Simulation summary

Q: What does r²SCAN give for the (201) face of Sc₇Pt₂S₂ [C2/m]?
A: The surface energy is 1.13 J/m2.

Q: What does r²SCAN give for the (010) surface of K2ZnGeO4 [Pca21]?
A: The surface energy is 0.72 J/m2.

Task: estimate the r²SCAN+rVV10 result for the (211) face of TiNbTc₂ [Fm3̄m].
Answer: surface energy 3.36 J/m2

Task: estimate the r²SCAN result for the (0001) surface of Sr5Al9 [R-3m].
Answer: surface energy 0.62 J/m2

Q: What does r²SCAN give for the (110) face of BeGeAsP [Cc]?
A: The surface energy is 1.06 J/m2.

Task: estimate the r²SCAN result for the (111̄) face of clinopyroxene CaMgSi₂O₆.
Answer: surface energy 1.22 J/m2

Q: What does r²SCAN give for the (112) surface of Ba3SiO5 [I4/mcm] (remark: may be polar)?
A: The surface energy is 1.47 J/m2.

Task: estimate the r²SCAN result for the (101̄2) face of TiCrC₂ [P6₃/mmc].
Answer: surface energy 2.38 J/m2

Q: What does r²SCAN give for the (210) face of MgGaAlO₄ [P4₁22]?
A: The surface energy is 1.85 J/m2.

Q: What does GGA-PBEsol give for the (011̄5) face of corundum-type Ga₂O₃?
A: The surface energy is 1.44 J/m2.

Task: estimate the r²SCAN result for the (101) face of CuGaGeTe₄ [I4̄].
Answer: surface energy 0.39 J/m2

Q: What does r²SCAN give for the (100) surface of GeSiS4 [I-4]?
A: The surface energy is 0.47 J/m2.

Task: estimate the r²SCAN result for the (100) face of Ti₂AuAl [P4/mmm].
Answer: surface energy 1.80 J/m2

Task: estimate the r²SCAN result for the (331) surface of ScPt2In [Fm-3m].
Answer: surface energy 1.26 J/m2

Task: estimate the r²SCAN+rVV10 result for the (112) face of Li₄CuAgGe₂ [I4̄2d].
Answer: surface energy 0.92 J/m2

Task: estimate the r²SCAN result for the (110) face of HfCuGeAs [P4/nmm].
Answer: surface energy 1.36 J/m2

Q: What does r²SCAN give for the (11-20) surface of rhombohedral BiFeO3 [R3c]?
A: The surface energy is 1.08 J/m2.

Task: estimate the r²SCAN result for the (11̄0) face of ZrBe₈Sn₇As₁₂P₄ [P1] (remark: may be polar).
Answer: surface energy 0.92 J/m2

Q: What does GGA-PBEsol give for the (103) face of TlCu₄Se₃ [P4/mmm]?
A: The surface energy is 0.25 J/m2.

Task: estimate the r²SCAN result for the (111̄) face of Gd₂₄BiGa₇O₄₈ [Cm].
Answer: surface energy 1.17 J/m2

Task: estimate the r²SCAN+rVV10 result for the (112̄0) face of Sr₄PtO₆ [R3̄c].
Answer: surface energy 1.09 J/m2

Q: What does r²SCAN give for the (201) face of Ti₂Nb₂C₃ [C2/m]?
A: The surface energy is 2.66 J/m2.

Task: estimate the r²SCAN result for the (001) face of TiPt₂Cu [I4/mmm].
Answer: surface energy 2.39 J/m2

Q: What does r²SCAN give for the (112̄0) face of Al₃BC₃ [P6₃cm]?
A: The surface energy is 1.64 J/m2.